Simulation summary

When a Cu_Pd center in ScPdSb in Imm2 (biaxially strained by +0.75% in the ordered crystal's own (110) plane, 1 out of 8) is calculated with PBEsol (remark: doubtful), the net spin moment of the cell is 0.265 μB and the largest spin moment on one atom is 0.016 μB.

We ran GLLB-SC on a two-dimensional structure of Ge2SSe in P21/m (number of layers: 3) and found that its hole mass (harmonic mean over directions) is 0.599 m_e.